PET-OMat-S (machine-learned potential) run on Nb4Ru4C3N (I4mm, #107) (remark: doubtful: the cell and its end members may not have kept one structure) finished: excess enthalpy over a mechanical mixture of P4/nmm NbRuN and P4/nmm NbRuC = 7.972 meV per atom